First-principles data

According to r²SCAN, monoclinic Ba₆AgAu₃ (space group P2₁/m) has a states at the Fermi level per eV per atom of its element (Ba 5d) of 0.70, a states at the Fermi level per eV per atom of its element (Ag 4d) of 0.018 and a states at the Fermi level per eV per atom of its element (Au 5d) of 0.021.